Calculated properties

| crystal | symmetry | system | theory | computed direct gap E_g,dir [eV] |
|---|---|---|---|---|
| KTlO2(11-20) slab | R-3m | 3.4 Å film | HISS | 3.825 |